Task: estimate the HSE06 ΔSCF on r²SCAN geometries result for the P–vacancy complex (P_Si–V_Zr) in zircon-type ZrSiO4 (charge -1, atom: Zr with 7 O at 2.08 to 2.22 Å, 3.5 Å from the defect) (remark: such values missed their lab check, which had only other elements).
Answer: Zr 3d core-level shift relative to the perfect crystal -0.03 eV

Q: What does HSE06 ΔSCF give for a Zr atom (bonded to 6 O at 2.09 to 2.44 Å and 1 Cl at 2.45 Å; bonded to the added Cl; 1.8 Å into the orthorhombic Hf0.5Zr0.5O2 from the interface) at an O vacancy with added Cl (charge -1; 0.6 Å into the orthorhombic Hf0.5Zr0.5O2 from the interface) in a stack of layer of (100)-oriented o-Hf0.5Zr0.5O2 with an amorphous SiO2 underlayer (remark: atoms' shifts narrowly missed their lab check; one small model of the interface; the alloy is an ordered stand-in)?
A: The Zr 3d core-level binding-energy shift relative to the mean line inside the defect-free orthorhombic Hf0.5Zr0.5O2 is -2.72 eV.

Task: estimate the HSE06 ΔSCF on r²SCAN geometries result for Zr on Sc's site next to Zr on Sc's site in cubic Sc2O3 (Ia-3) (charge 0, on the Sc site with 6 O at 2.08 to 2.16 Å, atom: Zr with 6 O at 2.07 to 2.31 Å, part of the defect) (remark: such values missed their lab check, which had only other elements).
Answer: ΔEB(Zr 3d) relative to Zr_Sc (q = +1) -1.78 eV

Q: What does HSE06 ΔSCF on r²SCAN geometries give for Ga on Al's site next to Zr on Al's site in wurtzite AlN (P63mc) (charge +1, atom: Zr with 5 N at 2.04 to 2.90 Å, part of the defect) (remark: such values missed their lab check, which had only other elements)?
A: The ΔEB(Zr 3d) relative to Zr_Al (q = +1) is -0.05 eV.

Q: What does PBEsol ΔSCF on r²SCAN geometries give for Al on Hf's site next to La on Zr's site in HfZrO4 (Pc) (polar orthorhombic phase, Hf and Zr in alternate (001) planes, charge -2, atom: Zr with 7 O at 1.99 to 2.32 Å, 3.8 Å from the defect) (remark: such values missed their lab check, which had only other elements)?
A: The Zr 3d core-level shift relative to the perfect crystal is -0.54 eV.

Q: What does HSE06 ΔSCF on r²SCAN geometries give for the Ta–O complex (Ta_Zr–O_i) in monoclinic zirconium oxide (charge -1, atom: Zr with 8 O at 2.05 to 2.40 Å, 2.3 Å from the defect) (remark: such values missed their lab check, which had only other elements)?
A: The Zr 3d core-level shift relative to the perfect crystal is -0.25 eV.

Task: estimate the HSE06 ΔSCF result for a Zr atom (bonded to 6 O at 1.96 to 2.24 Å; 2.5 Å from the defect's centre; 0.7 Å into the amorphous ZrO2 from the interface) at an O vacancy (charge +2; 0.9 Å into the amorphous Al2O3 from the interface) in a stack of amorphous ZrO2/amorphous Al2O3 heterostructure (remark: atoms' shifts narrowly missed their lab check; one small model of the interface; includes a wider rearrangement of the stack; atoms move off their sites).
Answer: Zr 3d CLS vs. mean BE inside defect-free a-ZrO2 0.28 eV

Q: What does r²SCAN ΔSCF on HSE06 geometries give for a Zr atom (bonded to 6 O at 2.04 to 2.32 Å; 2.3 Å from the defect's centre; 3.0 Å into the amorphous Hf0.5Zr0.5O2 from the SiO2/Hf0.5Zr0.5O2 interface nearest the channel's lower face) at an O vacancy (charge 0; 2.8 Å into the amorphous Hf0.5Zr0.5O2 from the SiO2/Hf0.5Zr0.5O2 interface nearest the channel's lower face) in a stack of Hf0.5Zr0.5O2/SiO2 (IL)/Si(001) (remark: atoms' shifts narrowly missed their lab check; one small model of the interface; without the defect, a final state kept from drawing electrons into an empty level; a final state kept from drawing electrons into an empty level)?
A: The ΔBE (Zr 3d, same atom, with defect minus without) is -0.95 eV.